With r2SCAN, we obtain for the (100) surface of Ca₂Zr₃O₈ in C2/m, no. 12 (film thickness 5.2 Å) an electron affinity χ of 0.50 eV. Calculations on a freestanding sheet of Pt₂S₃Se in Cm, no. 8 (1L) with HSE06+D3 (remark: doubtful) yield an electron affinity χ of 4.48 eV. Calculations on a freestanding sheet of InAlS₃ in C2/m, no. 12 (1L) with HISS+SOC yield an electron affinity χ of 4.88 eV. Calculations on a freestanding sheet of Sr₂ZnO₂I₂ in I4/mmm, no. 139 (thickness of 3 layers) with LDA yield an electron affinity χ of 4.04 eV. Calculations on a P-for-Se substitution in a sheet of HfPtS₃Se (16.7% P substitution) with r2SCAN+D3(BJ) (remark: doubtful) yield an electron affinity χ of 5.46 eV. Calculations on the (110) surface of BeCdSe2 in I-42d (8.0 Å film) with PBEsol yield an electron affinity χ of 3.70 eV. Calculations on a (001)-oriented film of Ba₄PbAt₄ (film thickness ~11 Å, plane indexed on the ordered lattice, I replacing the outermost At atoms) with HSE12 yield an electron affinity χ of 2.35 eV. Calculations on the (100) surface of Li₂ZrO₃ (lithium zirconate) in Cmmm, no. 65 (film thickness 4.2 Å) with PBEsol yield an electron affinity χ of 1.41 eV.